Calculated properties

Y- and Nb-codoped o-ZrO2 (Pca2₁), Y at 6.25% and Nb at 6.25% of the cation sublattice, on a (001) polar-phase template at 0% epitaxial strain, in its own energetically favored orientation, one Zr28Y2Nb2O64 quasirandom configuration
functional: r2SCAN+rVV10
remark: not checked against measurements
shortest pseudocubic lattice parameter: 5.069 Å
intermediate pseudocubic lattice parameter: 5.092 Å
length of the longest pseudocubic cell edge: 5.276 Å

bond cleavage in adsorbed Mo(OH)Cl4 yielding MoOCl4* + H* on the Mo/Si termination of tetragonal MoSi2(110)
functional: rev-vdW-DF2
remark: this method puts whole depositions too far uphill
reaction energy E_rxn, non-interacting separate adsorbates: 0.07 eV

bare W(110) surface, reaction Hf(OiPr)4 → Hf(OiPr)3* + OiPr* (Hf(OiPr)4 = tetraisopropoxohafnium) at a full inhibitor layer of butanethiol (bound by BuSH → C4H9* + S* + ½ H2; 2.7 per nm²), less one molecule per cell,, surface cell area 1.48 nm², p = 10 Pa
functional: transition-state theory on rev-vdW-DF2//r2SCAN+rVV10
remark: not checked against measurements; a higher saddle may lie on the way; an unconfirmed saddle; the inhibitors move aside, over an unknown barrier; the product can fall back, so it assumes a further step that takes 1 s; with estimated vibrations
log10 of net reaction events per site per second at 150 °C, disregarding competing reactions: -8.6
log10 of net reaction events per site per second at 250 °C, disregarding competing reactions: -8.4
log10 of net reaction events per site per second at 350 °C, disregarding competing reactions: -10.1

one Al atom on free-standing pristine graphene, at 4% biaxial tension
functional: HSE06+rVV10 on r2SCAN+rVV10 geometries
remark: the same calculation in r2SCAN+rVV10 missed its lab check
Eb at the lowest-energy site, relative to the free atom (positive = bound): 1.46 eV
transition-state energy for penetration relative to the free atom: 6.02 eV

cubic CoSi (space group P2_13, no. 198), fluorine on the silicon site
functional: RPBE
remark: it's magnetic in only some functionals
local magnetic moment of the F defect atom, positive when parallel to the cell's total moment: 0.05 Bohr magnetons

gas-phase formation of BCl2OOH and HCl from BCl3 and H2O2 by protonolysis
functional: ωB97X-D3(BJ)
B-O distance (new bond, first product): 1.36 Å
Mayer bond order of the new B-O bond in the first product: 1.39
first product's Hirshfeld charge on boron: 0.20 e
r(H–Cl) for the bond formed in the second product: 1.28 Å
Mayer bond order of the new H-Cl bond in the second product: 0.99

post-reaction complex of the ligand exchange Ir(CH2CHCH2)(CO)3 + SiH2Cl2 → IrCl(CO)3 + SiH2ClCH2CHCH2 in the gas phase, total electron spin 0
functional: PBE0-D3(BJ)//ωB97X-D3(BJ)
remark: not checked against measurements
relative enthalpy ΔH at 298 K (isolated reactants taken as zero): -16.2 kJ/mol

organosilicate glass (SiCOH) with CH3/Si = 2/3 (Si27C18O45H54 model), one NH3 molecule, in the limiting constriction of one cell, whose centre lies 1.82 Å from the nearest atom of the undistorted network, shortest contact 2.22 Å for H···H
functional: transition-state theory on r2SCAN+rVV10
remark: not checked against measurements; the glass is a bond-switching model; uncertain by an order of magnitude or more; a real film may be far more permeable
log10 P at 25 °C for that cell (dilute-gas permeability P in mol/(m·s·Pa)): -13.5
log10 P at 200 °C for that cell (dilute-gas permeability P in mol/(m·s·Pa)): -13.7
log10 P at 400 °C for that cell (dilute-gas permeability P in mol/(m·s·Pa)): -13.7